When Ba3Zn9In2 (Immm) is calculated with DFT (r2SCAN), the average QTAIM atomic volume of Ba is 26.5 Å^3, the average QTAIM atomic volume of Zn is 21.8 Å^3 and the average QTAIM atomic volume of In is 25.6 Å^3.
We ran DFT (r2SCAN) on FeNiAu2 (P4mm) and found that its average QTAIM atomic volume of Fe is 10.6 Å^3, its average QTAIM atomic volume of Ni is 11.5 Å^3 and its average QTAIM atomic volume of Au is 18.1 Å^3.
We ran DFT (r2SCAN) on BaPd3Sb2 (C2/m) and found that its reflectivity at 450 nm is 38 %, its reflectivity at 550 nm is 40 %, its reflectivity at 633 nm is 45 % and its reflectivity at 650 nm is 48 %.
When Ca2CuAuAs2 (P-6m2) is calculated with DFT (r2SCAN), the As 4p orbital occupancy per atom is 4.6 and the centre of gravity of the occupied As 4p states with respect to the Fermi energy is -3.73 eV.
When BaCuSb (I4_1md) is calculated with r²SCAN+rVV10, the valence-band separation Ev1 − Ev2 is 0.22 eV.
We ran DFT (r2SCAN) on the 99Ru nuclear gamma resonance (NGR) spectrum of Sc4Ru3Al (R-3m) and found that its mean isomer shift δ with respect to metallic ruthenium is -0.08 mm/s.
When KLi2LaSb2 (P-3m1) is calculated with hybrid DFT (HSE06), the calculated band-gap energy is 1.09 eV.
When AgMnSe2 (P-3m1) is calculated with DFT (r2SCAN), the reflectivity at 450 nm is 31 %, the reflectivity at 550 nm is 24 %, the reflectivity at 633 nm is 21 % and the reflectivity at 650 nm is 21 %.